DFT results

C vacancy with added H near the interface of nitrided SiO2 on the polar faces of 4H-SiC, 3.8 Å deep on the 4H-SiC side of interface 1, nitrided SiO₂/Si-face 4H-SiC(0001)
functional: HSE06
remark: one site in one model; the passivant doesn't stay bonded at the defect; the defect moves or rebonds away from this site; not checked against measurements
binding energy of H (positive for bound) referenced to the H interstitial 4.9 Å deep in 4H-SiC, EF at the conduction-band minimum of 4H-SiC: 0.67 eV